First-principles data

When HgAl2Te4 (I-4) is calculated with HSE06 with spin-orbit coupling, the calculated bandgap is 1.66 eV.
We ran HSE06 on CdSi$_{2}$As$_{2}$ (No. 141) and found that its calculated bandgap is 0.00 eV.
We ran PBE on LiSr$_{2}$IrO$_{6}$ (No. 87) and found that its highest magnetic moment on any atom is 0.56 μ_B, its magnetization is 0.00 T, its Fermi-level spin polarization magnitude is 0.0 % and its energy gain of the FM state over the most stable alternative spin configuration is -16 meV per magnetic atom.
We ran optB86b-vdW on Tl$_{2}$Ca(CO$_{3}$)$_{2}$ (No. 166) and found that its total magnetic moment per atom is 0.00 μB/atom.
We ran PBEsol on Hg$_{3}$Ga$_{6}$S$_{11}$ (No. 1) and found that its mean atomic volume is 22.5 Å3/atom.
When NaCr4VS8 (Cm) is calculated with r²SCAN, the mean atomic volume is 18.1 Å3/atom.
When KScBr$_{4}$ (No. 59) is calculated with r²SCAN, the mean atomic volume is 33.8 Å3/atom.
When Zr$_{3}$Bi (No. 194) is calculated with r²SCAN, the total magnetic moment per atom is 0.00 μB/atom.
When SrAg$_{2}$Br$_{4}$ (No. 12) is calculated with HSEsol, the calculated bandgap is 3.59 eV.
When MnTiO$_{4}$ (No. 109) is calculated with r²SCAN, the highest magnetic moment on any atom is 2.43 μ_B, the magnetization is 0.00 T and the energy gain of the FM state over the most stable alternative spin configuration is -14 meV per magnetic atom.
When LuCuS$_{2}$ (No. 166) is calculated with HSEsol, the calculated min. direct gap is 2.87 eV, the density is 7.00 g/cm3 and the energy relative to the most stable decomposition products is 134 meV/atom.
When AuTaTe$_{3}$ (No. 63) is calculated with PBE, the mean atomic volume is 26.2 Å3/atom.